Simulation summary

| Crystal | System | Theory | Remark | Result |
|---|---|---|---|---|
| H-terminated Si(100)-(2×1) (initially one H per dimer atom) with 3.4 H atoms per nm² replaced by Cl | recoil ejection of Cl from the surface, outward normal impulse on an outermost chlorine atom bound to 1 surface silicon atom, 1.18 nm² simulation cell at 0 K | PBEsol on r²SCAN geometries | the same calculation in r2SCAN missed its lab check on differences between elements' cohesive energies | ΔE for removal of neutral Cl to infinity (all atoms frozen) 4.38 eV |
| rearranged form of amorphous SiO2 with F | recoil ejection of O from the surface, kick along the outward normal to the O atom, which has 2 O-Si bonds to the surface and lies 0.80 Å below the highest atom, 1.45 nm² cell at 0 K | HSE06 on r²SCAN geometries | not checked against measurements; a learned potential made the glass | ΔE for removal of neutral O to infinity (all atoms frozen) 9.22 eV |
| fluorinated monoclinic HfO2(001), with 7.6 bridging F per nm² | recoil ejection of O from the surface, O atom 0.21 Å below the topmost atom, with 2 O-Hf bonds to the surface, recoil along the outward surface normal, 1.06 nm² cell, 0 K | RPBE on r²SCAN geometries | not checked against measurements | ΔE for removal of neutral O to infinity (all atoms frozen) 9.17 eV |
| Si0.5Ge0.5(100), with OH on each dimer's Si and H on its Ge, on alternate sides of the row | recoil ejection of OH from the surface, T = 0 K, supercell area 1.22 nm², outward normal recoil of the whole OH species, with its O atom 0.57 Å deeper than the topmost atom and 1 O–Si bond to the surface | RPBE on r²SCAN geometries | not checked against measurements | unrelaxed binding energy of OH (cost of removal as a neutral unit, all atoms fixed) 4.44 eV |